First-principles data

ScRhIrSn (space group I-4m2) by r2SCAN -> σ_abs/V for a small spherical nanoparticle in water at λ = 400–700 nm 15 μm²/μm³, σ_abs/V for a small spherical nanoparticle in water at λ = 700–1350 nm 3.6 μm²/μm³
La4Pd2Ag5 (space group P2/m) by r2SCAN -> interband part of Im ε(ω) at a photon energy of 0.5 eV 84, interband part of Im ε(ω) at a photon energy of 0.75 eV 44, interband part of Im ε(ω) at a photon energy of 1 eV 36, interband part of Im ε(ω) at a photon energy of 1.25 eV 25, interband part of Im ε(ω) at a photon energy of 1.5 eV 19, interband part of Im ε(ω) at a photon energy of 2 eV 11
Ca3Mg7Sn4 (space group C2/m), 119Sn nuclear gamma resonance (NGR) spectrum by r2SCAN -> average Mössbauer isomer shift (IS) referenced to CaSnO3 or SnO2 1.84 mm/s
NbMoSe5 (space group P2_1/m) by HSE06 -> calculated electronic band gap 0.0 eV
BaSr5Zn6 (space group Cmmm) by r2SCAN -> ħω_p (intraband, unscreened) 4.09 eV, minimum unscreened ħω_p over polarizations 4.00 eV, lowest plasmon energy 9.26 eV, plasmonic quality factor −ε_1/ε_2 at 633 nm 0.62, total solar absorptance of an opaque surface 32 %, VLT (10 nm film) 39 %
YSc3Zn2 (space group Pmc2_1) by r2SCAN -> g(E_F) 0.44 per eV per atom
paramontroseite vanadium(IV) oxide (space group Pnma) by r2SCAN+U shifted to the HSE06 gap -> n_a(589 nm) 2.85, refractive index along the b axis at 589 nm 2.55, refractive index at 589 nm for light polarized along c 2.32 [experimental value: VO2 (P21/c): refractive index 2.76 (at 3400 nm)]
TbNi4Au (space group F-43m) by r2SCAN -> site-projected moment m(Tb), neglecting 4f moments -0.06 μ_B, site-projected moment m(Ni), neglecting 4f moments 0.42 μ_B
ScZnAl2 (space group Ama2) by r2SCAN (remark: metallic, and in good metals electrons carry most of the heat) -> bulk/shear modulus ratio 1.60, v_l 6.36 km/s, transverse sound velocity 3.71 km/s, average sound velocity 4.11 km/s, Debye temperature θ_D 478 K, minimal lattice thermal conductivity (k_min) 1.2 W m⁻¹ K⁻¹
C7H7BrN2O (space group P2_1) by r2SCAN+rVV10 -> n(C 2p) per atom summed over filled states 2.6, centroid of the occupied C 2p PDOS (E_VBM = 0) -5.08 eV, n(H 1s) per atom summed over filled states 0.6, centroid of the occupied H 1s PDOS (E_VBM = 0) -6.80 eV, n(O 2p) per atom summed over filled states 4.8, centroid of the occupied O 2p PDOS (E_VBM = 0) -3.45 eV
ordered Ba0.5Sr0.5Pt2 (space group F-43m) by r2SCAN -> DOS at E_F with SOC 0.64 per eV per atom
Ti2Pd9Te (space group P4/mmm) by r2SCAN -> n(Te 5p) per atom summed over filled states 4.1, occupied Te 5p band center relative to the Fermi level -4.62 eV
Sr2In3Ga4Al (space group P-4m2) by r2SCAN -> cell volume per atom 24 A^3/atom
Ba2Pt3Zn (space group Pmm2) by r2SCAN -> N_5d(E_F) of Ba in states/(eV·Ba atom) 0.29, N_5d(E_F) of Pt in states/(eV·Pt atom) 0.38, N_3d(E_F) of Zn in states/(eV·Zn atom) 0.013
ZnGaAlTeSe3 (space group P1) by r2SCAN+rVV10 -> cell volume per atom 25 A^3/atom
Mg4Ir2InSn (space group P-6m2) by r2SCAN -> N_5d(E_F) of Ir in states/(eV·Ir atom) 0.68, N_5s(E_F) of In in states/(eV·In atom) 0.071, N_5p(E_F) of In in states/(eV·In atom) 0.85, N_5s(E_F) of Sn in states/(eV·Sn atom) 0.052, N_5p(E_F) of Sn in states/(eV·Sn atom) 0.77